Simulation summary

[DFT-r2SCAN] β-Mn-type Al2Mo3C: calculated density = 7.30 g/cm3, formation energy ΔE_cp relative to the most competing phases = 61 meV/atom, cohesive energy E_c = 5.48 eV per atom, DOS at the Fermi level = 0.61 per eV per atom
[DFT-r2SCAN] CoWSi (space group Ama2): calculated density = 12.52 g/cm3, formation energy ΔE_cp relative to the most competing phases = -67 meV/atom, cohesive energy E_c = 6.17 eV per atom, DOS at the Fermi level = 0.22 per eV per atom
[DFT-r2SCAN] CrAuTe4 (space group P21/c): calculated density = 7.95 g/cm3, formation energy ΔE_cp relative to the most competing phases = 94 meV/atom, cohesive energy E_c = 2.83 eV per atom, DOS at the Fermi level = 0.26 per eV per atom
[r²SCAN+rVV10] TbKCl4 (space group P4/nbm): calculated density = 3.68 g/cm3, formation energy ΔE_cp relative to the most competing phases = 124 meV/atom
[DFT-r2SCAN] W2TiO6 (space group Pbcn): calculated density = 8.82 g/cm3, formation energy ΔE_cp relative to the most competing phases = 79 meV/atom, cohesive energy E_c = 6.62 eV per atom
[DFT-r2SCAN] Er20Ru5RhPt54 (space group I4): calculated density = 17.96 g/cm3, formation energy ΔE_cp relative to the most competing phases = 48 meV/atom, DOS at the Fermi level = 0.60 per eV per atom
[DFT-r2SCAN] Zr6Y2P9 (space group P-31m): calculated density = 4.74 g/cm3, formation energy ΔE_cp relative to the most competing phases = 60 meV/atom, cohesive energy E_c = 5.77 eV per atom, DOS at the Fermi level = 0.30 per eV per atom
[r²SCAN+rVV10] RhTe (space group P21/c): calculated density = 9.51 g/cm3, formation energy ΔE_cp relative to the most competing phases = -24 meV/atom, cohesive energy E_c = 4.57 eV per atom, DOS at the Fermi level = 0.45 per eV per atom
[DFT-r2SCAN] MnNb3Sb2 (space group P21/m): calculated density = 8.15 g/cm3, cohesive energy E_c = 4.82 eV per atom, DOS at the Fermi level = 0.525 per eV per atom
[DFT-r2SCAN] ZnSb2O6 (space group P42/mnm): calculated density = 6.60 g/cm3, formation energy ΔE_cp relative to the most competing phases = -117 meV/atom, cohesive energy E_c = 4.23 eV per atom [measured: density = 6.64 g/cm³ (ordonezite)]
[r²SCAN+rVV10] IrPt4NiCu4Te11I4 (space group C2/m): calculated density = 8.70 g/cm3, formation energy ΔE_cp relative to the most competing phases = 100 meV/atom, cohesive energy E_c = 3.71 eV per atom, DOS at the Fermi level = 0.19 per eV per atom
[DFT-r2SCAN] Rh7Ta4Hf2GeSb5Te (space group P1): calculated density = 10.67 g/cm3, formation energy ΔE_cp relative to the most competing phases = 22 meV/atom, cohesive energy E_c = 5.76 eV per atom
[r²SCAN+rVV10] GaTeCl (space group Pnnm): calculated density = 4.49 g/cm3, formation energy ΔE_cp relative to the most competing phases = -52 meV/atom, cohesive energy E_c = 3.16 eV per atom [measured: GaTeCl (phase not stated): density = 4.17 g/cm³]
[r²SCAN+D4] Si8Sb3As8 (space group P-3): calculated density = 4.01 g/cm3, formation energy ΔE_cp relative to the most competing phases = 34 meV/atom
[DFT-r2SCAN] AgIrO3 (space group Pmma): calculated density = 9.51 g/cm3, formation energy ΔE_cp relative to the most competing phases = 39 meV/atom, DOS at the Fermi level = 0.54 per eV per atom
[r²SCAN+rVV10] Ga4In2SeS5 (space group Cc): calculated density = 4.37 g/cm3, formation energy ΔE_cp relative to the most competing phases = 20 meV/atom, cohesive energy E_c = 3.68 eV per atom
[r²SCAN+rVV10] CdSb2O6 (space group P42/mnm): calculated density = 6.85 g/cm3, cohesive energy E_c = 4.23 eV per atom
[r²SCAN+rVV10] SiB5CP5 (space group P3m1): calculated density = 3.00 g/cm3, formation energy ΔE_cp relative to the most competing phases = 45 meV/atom, cohesive energy E_c = 5.57 eV per atom
[DFT-r2SCAN] V2ScSr2O9 (space group P21/m): calculated density = 3.98 g/cm3, formation energy ΔE_cp relative to the most competing phases = 94 meV/atom, cohesive energy E_c = 6.02 eV per atom
[DFT-r2SCAN] SnGaCo (space group F-43m): calculated density = 8.09 g/cm3, formation energy ΔE_cp relative to the most competing phases = 127 meV/atom, cohesive energy E_c = 3.61 eV per atom, DOS at the Fermi level = 0.64 per eV per atom
[DFT-r2SCAN] VCsF6 (space group R-3): calculated density = 3.63 g/cm3, formation energy ΔE_cp relative to the most competing phases = -154 meV/atom
[DFT-r2SCAN] V11Hf3C12 (space group R-3): calculated density = 7.59 g/cm3, formation energy ΔE_cp relative to the most competing phases = 107 meV/atom, cohesive energy E_c = 6.88 eV per atom, DOS at the Fermi level = 0.37 per eV per atom
[r²SCAN+rVV10] Ta10Te5Se13 (space group Cm): calculated density = 9.19 g/cm3, formation energy ΔE_cp relative to the most competing phases = 69 meV/atom, cohesive energy E_c = 5.40 eV per atom, DOS at the Fermi level = 0.19 per eV per atom
[DFT-r2SCAN] Ga2PtCs (space group R-3m): calculated density = 7.02 g/cm3, formation energy ΔE_cp relative to the most competing phases = -20 meV/atom, cohesive energy E_c = 3.50 eV per atom, DOS at the Fermi level = 0.29 per eV per atom